Computed values

crystal; symmetry; method; result
monoclinic Cl5 Cu1 Mn1 Rb1; C2/c, monoclinic; r2SCAN+U+rVV10; CBM effective mass 1.80 m_e
rhombohedral Na8CmSi6O18; R-3m, rhombohedral; r²SCAN; "Cm 6d orbital occupancy per atom 1.4; centroid of the occupied Cm 6d PDOS (VBM set to zero) -3.47 eV; Cm 5f orbital occupancy per atom 6.8; centroid of the occupied Cm 5f PDOS (VBM set to zero) -1.57 eV; number of 3p electrons per silicon atom in filled states 0.9; barycentre of the filled part of the Si 3p band referenced to the valence band edge E_v -4.51 eV"
monoclinic Ag3 Cs3 S8 Ta2; C2, monoclinic; r2SCAN+rVV10 shifted to the HSE06 gap; "photon energy hν at the 1 per micron onset of direct absorption 3.46 eV; computed energy difference ΔE (absorption onset minus band gap) 0.35 eV; photon energy hν at the 10 per micron onset of direct absorption 3.53 eV; α at 589 nm (direct transitions only) 0.00 per μm; maximum theoretical PV efficiency for a 0.5-micrometer-thick absorber (direct absorption only) 1.4 %"
Nb3RhIr2; P4/mmm; r²SCAN; "ħω_p 7.28 eV; root mean square (RMS) electron velocity on the Fermi surface 6.43 ×10⁵ m/s; ρλ 6.32 ×10⁻¹⁶ Ω m²; lowest Drude plasma frequency 6.76 eV; ω_p,max 7.52 eV; best-axis ρλ 5.79 ×10⁻¹⁶ Ω m²"
triclinic C20H12AgN3O3; P-1, triclinic; r2SCAN+rVV10; "number of 4d electrons per silver atom in filled states 9.9; barycentre of the filled part of the Ag 4d band referenced to the valence band edge E_v -1.59 eV; number of 2p electrons per carbon atom in filled states 2.8; barycentre of the filled part of the C 2p band referenced to the valence band edge E_v -5.07 eV; number of 2p electrons per oxygen atom in filled states 4.5; barycentre of the filled part of the O 2p band referenced to the valence band edge E_v -3.32 eV"
monoclinic La2 Mg1 Ru2; C2/c, monoclinic; r²SCAN; "La 5d contribution to N(E_F) in states per eV per La atom 0.22; La 4f contribution to N(E_F) in states per eV per La atom 0.021; Ru 4d contribution to N(E_F) in states per eV per Ru atom 0.21"
tetragonal O12 W4 Zr1; I4/mmm, tetragonal; r2SCAN+U; "hole effective mass m_h* in the (001) plane 2.5 m_e; m*_h,∥c 14 m_e"
cubic Ag1 Au1 In1 Sc1; F-43m, cubic; r²SCAN; atomic volume 19.1 Å³ per atom
cubic Ga1 Mo6 Ru1; Pm-3, cubic; r²SCAN; Fermi-level density of states 1.07 per eV per atom
cubic Al12 Mg16 Ti1; I-43m, cubic; r²SCAN; "Ti 3d contribution to N(E_F) in states per eV per Ti atom 2.18; Al 3p contribution to N(E_F) in states per eV per Al atom 0.33"
LiBi(CO3)2; R-3; r2SCAN shifted to the HSE06 gap + spin-orbit coupling; "photon energy hν at the 1 per micron onset of direct absorption 4.43 eV; computed energy difference ΔE (absorption onset minus band gap) 0.09 eV; photon energy hν at the 10 per micron onset of direct absorption 4.43 eV; α at 589 nm (direct transitions only) 0.00 per μm; maximum theoretical PV efficiency for a 0.5-micrometer-thick absorber (direct absorption only) 0.0 %"
rhombohedral La1 O8 Rh4; R-3m, rhombohedral; r²SCAN; bulk modulus B 119 GPa